## Ag2 Ca2 Pb1 in Immm, No. 71
r2SCAN results
shear modulus G: 18 GPa
tensile modulus: 49 GPa